aqueous equilibrium [MoO₃(OH)]⁻ + C₆H₆O₃ ⇌ [MoO₃(C₆H₅O₃)(H₂O)]⁻, ligand, in any protonation state: maltolate
functional: r2SCAN-D4/SMD//B3LYP-D4 with 12 explicit outer waters
remark: not checked against measurements, and ωB97M-V/SMD's mean absolute error on binding constants is 2.5 log units
log10 of the equilibrium constant at 25 °C: 2.8

hydroxylated monoclinic HfO₂(1̄11) with 2.3 terminal OH and 2.3 bridging OH per nm², after 4.6 exchanges per nm² of OH for Cl, one impact of a neutral 25 eV Ar atom, incident along the normal, on a line that passes 0.71 Å from Cl 1.5 Å above the top and 0.86 Å from Hf 0.8 Å below the top, slab at 0 K, depths below the host's highest atom, negative above it
functional: r2SCAN molecular dynamics
remark: one trajectory, not a mean
gain in potential energy (at 38.7 fs): 11.27 eV
gain in potential energy (at 50.7 fs): 8.79 eV
gain in potential energy (at 78.4 fs): 9.13 eV
gain in potential energy (at 107.6 fs): 12.11 eV
gain in potential energy (at 151.7 fs): 11.19 eV
gain in potential energy (at 179.3 fs): 10.15 eV

interstitial hydrogen in amorphous indium gallium zinc oxide (In:Ga:Zn = 10:1:1), 177-atom sample no. 1
functional: HISS + transition-state theory with r2SCAN prefactors
remark: a learned potential made the glass; the activation energy is too high, to judge by measurements
log10 of the defect's diffusivity in cm²/s (charge +1, at 100 °C): -23.6
log10 of the defect's diffusivity in cm²/s (charge +1, at 200 °C): -18.9
log10 of the defect's diffusivity in cm²/s (charge +1, at 300 °C): -15.8
log10 of the defect's diffusivity in cm²/s (charge +1, at 400 °C): -13.6

amorphous indium gallium zinc oxide with an atomic ratio of In:Ga:Zn = 2:3:1, In atom (bonded to 5 O; 3.47 Å from the defect) at an O vacancy (charge 0; the missing O was bonded to 1 In, 1 Ga and 1 Zn; nearest metals In at 1.8 Å, Ga at 2.0 Å, Zn at 2.2 Å, In at 3.3 Å and In at 3.5 Å)
functional: LAK on r2SCAN geometries
remark: such values missed their lab check, which had only other elements; a learned potential made the glass; includes a lasting rearrangement of the glass
quadrupole coupling C_Q of ¹¹⁵In: 189 MHz

rutile GeO₂, Wᵢ migration, path: the lowest for long-range travel along one line, charge +3
functional: PBEsol
remark: a rival form or path lies close; not checked against measurements
migration volume (positive if pressure raises the barrier): -2.3 Å³

(101)-oriented alpha-cristobalite SiO₂ with 4.9 Q3 Si-OH surface sites per nm², band of the wag of OH2 bonded to Mg (mixed with the rock of OH2 bonded to Mg; skeletal bend at Si bonded to four O; one mode per cell) at the reacting site before the step Mg-O-H* + HfCl4 → Mg-O-HfCl3* + HCl (earlier: MgCp2 binds at O-H and loses Cp as CpH, then H2O replaces the grafted group's Cp with OH, releasing CpH), 1.6 nm² cell
functional: r2SCAN+rVV10
remark: such values missed their lab check in r2SCAN+rVV10; other bonds also changed, which the equation doesn't show
harmonic wavenumber: 844 cm-1

H-terminated Si(100)-(2×1) (one H per dimer atom), etch step H(g) → H (on the site's neighbour Si), with the surface's Si-Si parted (the first reaction of H• near the Sn-Si back bond of (*Si)2(*SiH)SnH; Sn in place of the reacting Si atom), 1.18 nm² cell
functional: HSE06-D3(BJ)//r2SCAN+rVV10
remark: not checked against measurements
reaction energy (from the separated reactants to the product): -0.97 eV

F-43m AlSb with [Si_Sb] = 1.1×10²¹ cm⁻³ (6.25% of Sb sites), periodic array of neutral dopants, at the undoped r2SCAN+rVV10 lattice, no spin-orbit coupling
functional: r2SCAN
remark: not checked against measurements
dopant scattering potential for holes (rms matrix element times cell volume, between states 0.72 Å⁻¹ apart and 0.22 eV from the band edge): 33 eV Å³

zinc-blende GaP (F-43m), Pd on Ga's site, in its lowest form at each charge
functional: DD-r2SCAN
remark: the spin is unsure; not checked against measurements
relaxation volume (charge 0): -0.5 Å³
slope of the formation energy with tensile biaxial strain in the (001) plane (charge 0): 3 meV/%
slope of the formation energy with tensile strain under uniaxial stress along [110] (charge 0): 2 meV/%

gas-phase dissociation MgCl(NEtMe) → Mg(NEtMe) + Cl
functional: CCSD(T)//ωB97X-D3(BJ)
remark: not checked against measurements
bond dissociation energy at 0 K: 4.89 eV

nitrogen transfer to the surface (HCN* → CH* + N*) on Si-terminated TaSi₂(101̄2) with an initial Si adatom density of 7.9 nm⁻², 1.53 nm² cell
functional: r2SCAN+rVV10//rev-vdW-DF2
remark: the same calculation in rev-vdW-DF2 missed its lab check on clean surfaces' barriers
activation barrier from the adsorbed reactant: 1.02 eV
energy of the transition state relative to the gas-phase reactant: -0.67 eV
energy of the transition state less that on the clean surface, both relative to the gas: 0.63 eV

SiHI* dissociation to SiH* + I* on the CoSi₂(110) surface exposing both Co and Si
functional: optB88-vdW//rev-vdW-DF2
remark: not checked against measurements
reaction energy (each species adsorbed separately): -0.53 eV

amorphous indium-zinc oxide (1:2 In:Zn), Zn atom (bonded to 4 O; 2.53 Å from the defect) at interstitial H (charge -1; as a hydroxyl; nearest metals In at 2.4 Å, Zn at 2.5 Å, Zn at 2.5 Å, In at 2.6 Å and Zn at 3.4 Å)
functional: LAK on r2SCAN geometries
remark: such values missed their lab check; a learned potential made the glass; it may ionize in a larger cell; metals trap two of the electrons, and in HSE06 such forms are almost never as stable as charge +1
quadrupole coupling C_Q of ⁶⁷Zn: 21.5 MHz

BP (F4̄3m), Sn on B's site at the coherent twin boundary on (111), a rotation twin, charge +1, relative to its site in the bulk on the polar fault's lower-energy side
functional: HSE06 on r2SCAN geometries (VASP)
remark: not checked against measurements; uncertain by about 0.005 eV from the potential step across the fault
site energy (1.0 Å from the fault's middle towards the anion face, in hexagonal stacking): -0.140 eV
site energy (1.6 Å from the fault's middle towards the cation face, in cubic stacking): -0.053 eV

reaction Ir(EtCp)(chd)* + O* → Ir(EtCp)* + cyclo[CH(O)CHCH2CH2CHCH]* on Ir(100), chd: 1,3-cyclohexadiene
functional: harmonic transition-state theory on RPBE//rev-vdW-DF2
remark: the path may rise further; only an estimate, as no saddle converged
log10 of the backward rate constant in s⁻¹ (300 °C, per site at unit coverages): -28.7

Ge(100)-(2×1), with one H on each dimer atom, etch step (*Ge)2(*GeH)Ge• + Cl2(g) → (*Ge)2(*GeH)GeCl + Cl(g) (the dangling bond taking Cl from Cl2), 1.28 nm² cell
functional: HSE06-D3(BJ)//r2SCAN+rVV10
remark: not checked against measurements; without the halogen atom's spin-orbit coupling
adsorption energy before reaction (negative if bound): -0.32 eV

amorphous indium gallium zinc oxide with an atomic ratio of In:Ga:Zn = 1:2:1, In atom (bonded to 6 O; to 7 O without the defect; 2.33 Å from the defect) at an O vacancy (charge 0; the missing O was bonded to 1 In and 2 Ga; nearest metals Ga at 1.5 Å, Ga at 1.6 Å, In at 2.3 Å, Zn at 2.9 Å and Zn at 2.9 Å)
functional: r2SCAN
remark: not checked against measurements; a learned potential made the glass; with the core hole its sign may differ
initial-state In 1s binding-energy shift (relative to its element's mean in the defect-free film): 0.25 eV
initial-state In 1s binding-energy shift (relative to the same atom without the defect): 0.25 eV

Ag (Fm3̄m), Be on Ag's site at the coherent twin boundary on (111)
functional: r2SCAN (VASP)
Bader charge of Be (on the site nearest the fault plane): 0.8 e
shortest Be-Ag distance (on the site nearest the fault plane): 2.832 Å
displacement of Be off its site (on the site nearest the fault plane): 0.00 Å
Bader charge of Be (far from the fault): 0.8 e
shortest Be-Ag distance (far from the fault): 2.832 Å
displacement of Be off its site (far from the fault): 0.00 Å

Mo(110), with half a layer of O in threefold hollows (2×1), one impact of a neutral 25 eV Xe atom, incident along the normal, on a line that passes 0.97 Å from Mo 0.1 Å below the top and 1.70 Å from Mo at the top, slab at 0 K, depths below the host's highest atom, negative above it
functional: r2SCAN molecular dynamics
remark: one trajectory, not a mean
kinetic energy of the slab (at 454.1 fs): 5.47 eV
kinetic energy of the slab (at 580.1 fs): 4.36 eV

Cu(CH₃N(CH₂)CH₂CH(CH₃)O)* → Cu* + CH₃N(CH₂)CH₂CH(CH₃)O* on the Al/Cu-terminated θ-CuAl₂(101) surface
functional: RPBE//rev-vdW-DF2
remark: the surface itself rearranges; an earlier saddle may be higher
activation barrier from the adsorbed reactant: 0.63 eV

amorphous gallium-zinc oxide (5:1 Ga:Zn), O atom (bonded to 3 Ga; 3.85 Å from the defect) at interstitial H (charge -1; as a hydroxyl; nearest metals Ga at 2.4 Å, Ga at 2.5 Å, Ga at 2.5 Å, Ga at 2.6 Å and Zn at 2.6 Å)
functional: r2SCAN
remark: such values missed their lab check; a learned potential made the glass; metals trap two of the electrons; includes a lasting rearrangement of the glass
quadrupole coupling C_Q of ¹⁷O: 5.91 MHz
field-gradient asymmetry η: 0.39

HfZrO₄ (Pc), complex of W incorporated on the Hf sublattice and an O interstitial, polar orthorhombic phase, Hf and Zr in alternate (001) planes, charge +1, spin 1/2, about C1 symmetry, nucleus: O with 1 Hf at 1.97 Å and 2 Zr at 2.01 to 2.08 Å, 2.48 Å from the atom with the most spin
functional: HSE06
remark: this charge is never the stable one
principal ¹⁷O hyperfine value (smallest in size): -0.34 MHz
principal ¹⁷O hyperfine value (middle in size): -0.50 MHz
principal ¹⁷O hyperfine value (largest in size): -7.62 MHz
core-polarization part of the isotropic ¹⁷O hyperfine coupling: 1.71 MHz

the product complex of the gas-phase ligand exchange WO(CH3)3F + Al(CH3)3 → WO(CH3)4 + Al(CH3)2F, singlet
functional: ωB97X-D3(BJ)
W-F distance (bond that the reaction breaks): 2.25 Å
W-F Mayer bond order (bond that the reaction breaks): 0.25
Al-C distance (bond that the reaction breaks): 3.97 Å
Al-C Mayer bond order (bond that the reaction breaks): 0.00
W-C distance (bond that the reaction forms): 2.13 Å
W-C Mayer bond order (bond that the reaction forms): 1.13

reaction AlH(CH₃)₂* → AlH(CH₃)* + CH₃* on Al/Sc-terminated Al₃Sc(111) precovered with 5.2 I per nm², 1.16 nm² cell
functional: RPBE//rev-vdW-DF2
remark: only an estimate, as no saddle converged
reverse activation barrier from the separately adsorbed products: 0.99 eV
energy of the transition state relative to the gas-phase reactant: 0.86 eV